| Formula | Space group | Case | Functional | Remark | Hole mass (harmonic mean over directions) [m_e] |
|---|---|---|---|---|---|
| Hf2NbVO8F2 | Cm | at 2 GPa | GGA-PBEsol | doubtful | 6.892 |